| crystal | space group | case | functional | result |
|---|---|---|---|---|
| InPO4 | Pnma, no. 62 | +2.4% strain along the [010] axis, no transverse cell relaxation | DFT-LDA | E(ε) − E(0) 3.725 meV atom⁻¹; σ (uniaxial, tension positive) 4.047 GPa |
| AuBe5-type ZrNi5 | F-43m | +2.4% biaxial strain in the (111) plane, other dimensions held | SevenNet-l3i5 (machine-learned potential) | E(ε) − E(0) 18.51 meV atom⁻¹; mean in-plane stress (negative in compression) 9.317 GPa |
| La2BiSb3 | Aem2 | -3% biaxial strain in the (001) plane, other dimensions held | PET-MAD-S 1.6 (machine-learned potential) | E(ε) − E(0) 20.98 meV atom⁻¹; mean in-plane stress (negative in compression) -3.836 GPa |
| GeSi7C8 | R3m, no. 160 | -2% strain applied along the [0001] axis | PET-OMat-S+D3(BJ) (machine-learned potential) | E(ε) − E(0) 7.219 meV atom⁻¹; σ (uniaxial, tension positive) -10.94 GPa |